Crystal & Symmetry & Method & Remark & Linear pressure coefficient of E$_{g}$ [meV/GPa] & Calculated V(dE_g/dV) [eV] & Calculated V(∂E$_{g}$^dir/∂V) [eV] & Bulk modulus −V(∂P/∂V) [GPa] \\
\hline
MoAs2O7 & P21/c & r²SCAN+U+rVV10 & - & -14.5 & 0.43 & 1.68 & 29.4 \\
triclinic C$_{18}$H$_{12}$CuIN$_{6}$S$_{2}$ & P$\bar{1}$ & r²SCAN+rVV10 & - & 16.9 & -0.16 & -0.32 & 9.6 \\
Ag5BiSe4 & Immm & DFT (r2SCAN) & - & 12.5 & -0.73 & -0.37 & 58.1 \\
orthorhombic VBaO$_{3}$Cl & Pnma & DFT (r2SCAN) & - & -47.2 & 2.61 & 2.34 & 55.2 \\
monoclinic HfTeO$_{5}$ & C2/c & DFT (r2SCAN) & - & 49.1 & -10.3 & -11.3 & 209 \\
half-Heusler BiNiDy & - & DFT (r2SCAN) & 4f levels left out & 4.2 & -0.38 & -8.48 & 90.1 \\
triclinic C$_{11}$H$_{21}$O$_{2}$P & P$\bar{1}$ & r²SCAN+rVV10 & - & -41.2 & 0.41 & 0.34 & 10.0 \\
orthorhombic Y$_{2}$CaS$_{4}$ & Pnma & DFT (r2SCAN) & - & -46.0 & 3.05 & 3.05 & 66.3 \\
BaV2F12 & C2 & r²SCAN+rVV10 & - & -8.8 & 0.19 & 0.19 & 22.1 \\
thio-LISICON Li$_{4}$GeS$_{4}$ & - & DFT (r2SCAN) & - & -33.1 & 1.15 & 1.54 & 34.8 \\
orthorhombic CoSbS$_{3}$ & Pnma & DFT (r2SCAN) & - & -54.2 & 2.46 & 2.26 & 45.5 \\
rhombohedral InSbO$_{3}$ & R$\bar{3}$ & r²SCAN+rVV10 & - & -114 & 2.60 & 2.32 & 22.7 \\